Within ωB97X-D3(BJ), the pre-reaction complex of the gas-phase protolysis RhCl3 + (CH3)3CNH2 → Rh((CH3)3CNH)Cl2 + HCl (singlet) is found to have a r(H–Cl) for the bond made in the reaction of 2.63 Å and a bond order (Mayer) of the H–Cl bond formed on going from reactants to products of 0.03. the transition state for the gas-phase protolysis reaction Ti(CH3)Cl3 + HI → Ti(CH3)Cl2I + HCl (singlet path) was studied in ωB97X-D3(BJ), where its distance between the H and Cl atoms of the bond being made equals 1.70 Å and its MBO(H···Cl) for the bond being formed equals 0.29. the reactant complex of the gas-phase protolysis Ti(CH3)Cl3 + (CH3)2NNH2 → Ti(CH3N(CH3)NH)(CH3)Cl2 + HCl (singlet) was studied in ωB97X-D3(BJ), where its r(H–Cl) for the bond made in the reaction equals 2.75 Å and its bond order (Mayer) of the H–Cl bond formed on going from reactants to products equals 0.00. the transition state for the gas-phase protolysis reaction SiCl3OCH3 + CH3OH → SiCl2(OCH3)2 + HCl (singlet path) was studied in ωB97X-D3(BJ), where its distance between the H and Cl atoms of the bond being made equals 1.77 Å and its MBO(H···Cl) for the bond being formed equals 0.31.